DFT results

[RPBE ΔSCF on r²SCAN+rVV10 geometries] gaseous (1,3-cyclohexadiene)(methylcyclopentadienyl)iridium (Ir(MeCp)(chd)), Ir atom (bonded to 9 C), free molecule (remark: its lab check passed, but lacked some of these elements; its calibration, in a metal, may not carry over; less sure for a transition metal in a compound): Ir 4f7/2 BE (vs. E_vac, one-point calibration to experiment) = 66.52 eV
[r²SCAN+rVV10] acetylacetone (enol) adsorbed on Si(110), with one H on each top Si atom, coverage 0.80 per nm², reacted: C5H9O2 (with H from the surface, on Si), 1 C-H bond opened and 1 C-H bond formed (remark: not checked against measurements; other products may be lower): adsorption energy with surface reaction, referenced to the gas-phase molecule (exothermic negative) = -1.05 eV